Computed values

Within r²SCAN+rVV10, Ba2MgAu3Bi4 (P-4m2) is found to have a N(EF) of 0.15 per eV per atom.
Within r2SCAN, rhombohedral Ba2AlTe3O12 (R-3m, rhombohedral) is found to have a N(EF) of 0.12 per eV per atom.
hexagonal Sc2ZrS3 (P63/mmc, hexagonal) was studied in r2SCAN, where its N(EF) equals 0.38 per eV per atom.
orthorhombic TiSbSe3 (Pnma, orthorhombic) was studied in r²SCAN+rVV10, where its N(EF) equals 0.12 per eV per atom.
Within r²SCAN+rVV10, orthorhombic La4As2P (Cmcm, orthorhombic) is found to have a N(EF) of 0.51 per eV per atom.
Within r2SCAN, Ba3Sr2Ca2 (C2/m) is found to have a N(EF) of 0.63 per eV per atom.
Within r2SCAN, tetragonal Sc5PtAl4 (P4/mmm, tetragonal) is found to have a N(EF) of 0.38 per eV per atom.
Within r2SCAN, tetragonal Pd5Ga2Sn (I4/mcm, tetragonal) is found to have a N(EF) of 0.34 per eV per atom.
FeNi14Zn (Amm2) was studied in r2SCAN, where its N(EF) equals 1.05 per eV per atom.
monoclinic Ra2NiSb2 (C2/m, monoclinic) was studied in r²SCAN+rVV10, where its N(EF) equals 0.66 per eV per atom.
monoclinic Ti3Nb4Mo2 (C2/m, monoclinic) was studied in r2SCAN, where its N(EF) equals 1.08 per eV per atom.
A15 Nb3Pb (Pm-3n) was studied in r2SCAN, where its N(EF) equals 1.49 per eV per atom.
Within r2SCAN, tetragonal SrMg2In4 (I4/mmm, tetragonal) is found to have a N(EF) of 0.41 per eV per atom.
Within r2SCAN, tetragonal Au2HfGa (I4/mmm, tetragonal) is found to have a N(EF) of 0.41 per eV per atom.
Within r2SCAN, monoclinic La8Mg2Zn (C2/m, monoclinic) is found to have a N(EF) of 1.02 per eV per atom.
Within r2SCAN, orthorhombic Cu3Ag2Au3 (Immm, orthorhombic) is found to have a N(EF) of 0.27 per eV per atom.